First-principles data

Formula	Case	Method	Remark	⁶⁷Zn quadrupole coupling constant (C_Q) [MHz]
low-density a-InGaZnO4 model with ρ = 5.53 g·cm⁻³	Zn atom (bonded to 4 O; 2.40 Å from the defect) at interstitial H (charge +1; as a hydroxyl; nearest metals Zn at 2.4 Å, In at 2.6 Å, In at 2.7 Å, Ga at 2.9 Å and In at 3.4 Å)	LAK on r²SCAN geometries	such values missed their lab check; a learned potential made the glass; includes a lasting rearrangement of the glass	28.6